Formula & Symmetry & System & Method & Remark & Ionization potential [eV] & experimental value \\
\hline
monoclinic aluminum orthovanadate & C2/m, #12 & (100) face, outermost layer O, subsurface V, from the bulk band edges & HSE06 & - & 10.44 & - \\
triclinic Na$_4$CoO$_4$ & P-1, #2 & (110) face, outermost layer Na, subsurface O, from the bulk band edges & HSE06 & - & 5.04 & - \\
SnO & Cmce & (110) surface, ending in O over Sn, pattern: 2 of 2 that end so, from the bulk band edges & HSE06 & - & 5.32 & SnO (P4/nmm): ionisation energy = 4.65 eV (film, p-type, measured in air, photoelectron spectroscopy in air) \\
monoclinic Mg$_3$Te$_2$Se & Cc, #9 & (101) face, outermost layer Mg, subsurface MgTe$_2$Se, from the bulk band edges & r2SCAN+rVV10 & - & 6.15 & - \\
Ca2SiO3(OH)2 & Pbca & (001) surface, ending in Ca over O, from the bulk band edges & HSE06 & - & 6.85 & - \\
cubic Zn$_4$P$_6$N$_{12}$Te & I-43m, #217 & (110) face, outermost layer a half layer of P, subsurface 2 N, from the bulk band edges & HSE06 & - & 7.54 & - \\
rock-salt NaCl & - & (110) face, outermost layer a half layer of NaCl, subsurface NaCl, from the bulk band edges & r2SCAN & - & 7.01 & NaCl (Fm-3m): ionisation energy = 9 eV \\
hexagonal Cs$_3$W$_2$Cl$_9$ & P6$_3$/mmc, #194 & (10-10) face, outermost layer a half layer of CsCl, subsurface 2 Cl, CsW, Cl, 2 Cl, Cl, CsW, 2 Cl, CsCl and 2 Cl, from the bulk band edges & HSE06 & - & 5.09 & - \\
Ca3Al2O6 & I4/mmm & (103) surface, ending in 2 O over Al and Ca, from the bulk band edges & r2SCAN & - & 4.54 & - \\
cesium silver antimony chloride double perovskite & - & (111) face, outermost layer a half layer of Ag, subsurface CsCl$_3$, from the bulk band edges & HSE06 & - & 5.40 & - \\
pseudocubic Si$_3$P$_4$ & P-43m, #215 & (110) face, outermost layer SiP$_2$, subsurface P, from the bulk band edges & HSE06 & - & 5.99 & - \\
monoclinic antimony(III) oxychloride & P2$_1$/c, #14 & (010) face, outermost layer Sb, subsurface O, from the bulk band edges & r2SCAN & - & 6.51 & - \\
tetragonal Ag$_2$GaAlS$_4$ & I-4, #82 & (101) face, outermost layer Ag, subsurface S, Ag, S and Ga, from the bulk band edges & HSE06 & - & 6.35 & - \\
orthorhombic Ga$_2$SnO$_4$ & Ama2, #40 & (100) face, outermost layer O, subsurface Ga, from the bulk band edges & r2SCAN & - & 6.58 & - \\
rhombohedral Ga$_3$AlO$_6$ & R-3, #148 & (01-12) face, outermost layer 2 O, subsurface 2 Ga, from the bulk band edges & HSE06 & - & 9.14 & - \\
monoclinic magnesium metaphosphate & C2/c, #15 & (100) face, outermost layer 2 O, subsurface P and O, from the bulk band edges & HSE06 & - & 12.18 & - \\
tetragonal TiGeO$_4$ & I-4m2, #119 & (101) face, outermost layer O, subsurface Ti, from the bulk band edges & r2SCAN & - & 7.38 & - \\
AgAuS4 & P2/c & (102) surface, ending in 2 S over AgAu, from the bulk band edges & HSE06 & - & 6.07 & - \\
cavoite (CaV$_3$O$_7$) & - & (110) face, outermost layer O, subsurface V, from the bulk band edges & r2SCAN+U & - & 5.83 & - \\
CuTi(PO4)2 & P21/m & (10-1) surface, ending in 2 O over O, from the bulk band edges & HSE06 & - & 9.04 & - \\
chalcopyrite GaAlAs$_2$ & - & (102) face, outermost layer GaAlAs$_2$, subsurface GaAlAs$_2$, from the bulk band edges & r2SCAN & - & 5.38 & - \\
ilmenite-type zinc metasilicate & - & (11-23) face, outermost layer Zn, subsurface 2 O, from the bulk band edges & r2SCAN & - & 6.94 & - \\
orthorhombic CaMgOS & Pca2$_1$, #29 & (120) face, outermost layer CaS, subsurface MgO, from the bulk band edges & HSE06 & - & 5.69 & - \\
trigonal BaMg$_2$P$_2$ & P-3m1, #164 & (0001) face, outermost layer a half layer of Ba, subsurface P, from the bulk band edges & HSE06 & The ionisation energy lies outside the usual range, so it may be wrong & 1.71 & - \\
orthorhombic BaAg$_2$Te$_2$ & Pnma, #62 & (210) face, outermost layer Te, subsurface Te and Ba, from the bulk band edges & r2SCAN+rVV10 & - & 4.60 & - \\
monoclinic LiCaGaN$_2$ & P2$_1$/c, #14 & (010) face, outermost layer LiN, subsurface CaGaN, from the bulk band edges & HSE06 & - & 3.73 & - \\
β-tellurium dioxide & - & (010) face, outermost layer O, subsurface Te, O and O, from the bulk band edges & r2SCAN+rVV10 & - & 6.97 & - \\
wurtzite-derived zinc silicon nitride & - & (010) face, outermost layer N, subsurface ZnSi, from the bulk band edges & HSE06 & - & 7.13 & - \\
Ba3Mo2O7 & I4/mmm & (105) surface, ending in O over half a plane of O, O and Ba, from the bulk band edges & r2SCAN+U & - & 3.84 & - \\
stannite Cu2CdSnS4 & I-42m & (001) surface, ending in half a plane of Cu over 2 S, from the bulk band edges & r2SCAN & - & 4.99 & - \\
tetragonal Ca$_3$Cu$_2$O$_4$Br$_2$ & I4/mmm, #139 & (001) face, outermost layer Br, subsurface Ca, from the bulk band edges & r2SCAN+rVV10 & - & 6.02 & - \\
monoclinic Ca$_3$Al$_2$TiO$_8$ & P2$_1$, #4 & (001) face, outermost layer Ca$_2$O$_2$, subsurface 2 O, from the bulk band edges & HSE06 & - & 5.44 & - \\